CaYPd6 [P4/mmm], neutral V_Pd center (next to 8 Pd and 4 Y), 32-atom cell by r²SCAN+SOC -> electronic DOS in a window of about ±0.4 eV centered on the Fermi energy 0.603 states/eV per atom
CeAu4Zn2 [I4/mmm] by GAM -> electronic DOS in a window of about ±0.4 eV centered on the Fermi energy 1.446 states/eV per atom, spin polarization near the Fermi level 71.39 %, largest on-site spin moment 1.117 μB
Pd4Se3S5 [P3m1] by rev-vdW-DF2 -> electronic DOS in a window of about ±0.4 eV centered on the Fermi energy 0.354 states/eV per atom
BaCaFe2O6 [P4/mmm], Cd substituting for Ca, 1 in 4 by DFT-PBEsol -> electronic DOS in a window of about ±0.4 eV centered on the Fermi energy 0.255 states/eV per atom, spin polarization near the Fermi level -33.72 %, total spin magnetic moment of the cell 27.33 μB, largest on-site spin moment 2.658 μB
Au2Ag12In5 [C2/m] by DFT (r2SCAN) -> electronic DOS in a window of about ±0.4 eV centered on the Fermi energy 0.267 states/eV per atom
Sc5Ga3 [C2/m], Al_Ga center (site 2 of 2), 1 in 12 by DFT (r2SCAN) -> electronic DOS in a window of about ±0.4 eV centered on the Fermi energy 0.819 states/eV per atom
L21 ZrAu2In by r²SCAN-L -> electronic DOS in a window of about ±0.4 eV centered on the Fermi energy 0.372 states/eV per atom
Ba2Pt8As [Cm], K_Ba center, 1 in 6 by HSEsol -> electronic DOS in a window of about ±0.4 eV centered on the Fermi energy 0.376 states/eV per atom
TiNb2Zn6 [P6/mmm], neutral H_i center, 27-atom cell by vdW-DF-cx -> electronic DOS in a window of about ±0.4 eV centered on the Fermi energy 0.552 states/eV per atom
TiTaC2 [R-3m], Mn_Ta center (site 1 of 2), 8.33% Mn by DFT (r2SCAN) -> electronic DOS in a window of about ±0.4 eV centered on the Fermi energy 0.274 states/eV per atom, spin polarization near the Fermi level 6.14 %, total spin magnetic moment of the cell 2.704 μB, largest on-site spin moment 2.776 μB
Ca2RuIrSn4 [Amm2], Cu_Ir center, 1 in 4 by hybrid DFT (HSE06) -> electronic DOS in a window of about ±0.4 eV centered on the Fermi energy 0.349 states/eV per atom
FePt2Ni [P4/mmm], Au substituting for Ni, 1 in 8 by DFT-PBEsol -> electronic DOS in a window of about ±0.4 eV centered on the Fermi energy 0.967 states/eV per atom, spin polarization near the Fermi level -52.83 %, total spin magnetic moment of the cell 36.82 μB, largest on-site spin moment 3.195 μB
Ti4Mo3Al9 [P4/mmm], Mg_Ti center (site 2 of 3), 1 in 8 by DFT (r2SCAN) -> electronic DOS in a window of about ±0.4 eV centered on the Fermi energy 0.583 states/eV per atom
BaSrMg2Si2 [P4mm], neutral Mg_Ba center, 24-atom cell by DFT (r2SCAN) -> electronic DOS in a window of about ±0.4 eV centered on the Fermi energy 0.122 states/eV per atom
Hf3TiC4 [Pmmm], neutral Ti_Hf center (site 2 of 2), 32-atom cell by DFT-PBEsol -> electronic DOS in a window of about ±0.4 eV centered on the Fermi energy 0.154 states/eV per atom
Nb6WRh [I4/mmm], neutral V_Nb center (8-fold site), 32-atom cell by DFT-PBEsol -> electronic DOS in a window of about ±0.4 eV centered on the Fermi energy 0.895 states/eV per atom